Calculated properties

Task: estimate the PET-MAD-S 1.6 (machine-learned potential) result for Sn5S2Se2Te (R3m).
Answer: shear modulus (Hill average) 16.21 GPa, Young's modulus (Hill average) 41.03 GPa, elastic constant C11 71.44 GPa, elastic constant C12 22.82 GPa, elastic constant C13 22.98 GPa and elastic constant C33 24.44 GPa